[r2SCAN+SOC] Cs2MgBr4 (I4/mmm) (remark: doubtful: it includes the strain energy of another functional's geometry): ΔH_f = -2.03 eV/atom